harmonic transition-state theory on r2SCAN+rVV10//rev-vdW-DF2 run on surface reaction CH3NH2_ads → CH2NH2_ads + H_ads on single-crystal Mo(111) (remark: the same calculation in rev-vdW-DF2 missed its lab check on barriers) finished: log10 of the rate constant of the forward reaction in s⁻¹ at 200 °C = 5.5, log10 of the rate constant of the forward reaction in s⁻¹ at 300 °C = 6.7, log10 of the rate constant of the forward reaction in s⁻¹ at 400 °C = 7.6, log10(k_rev/s⁻¹) at 300 °C, per site at unit coverages = 2.6, log₁₀ of the surface reaction probability per collision from the gas phase at 300 °C = 0.0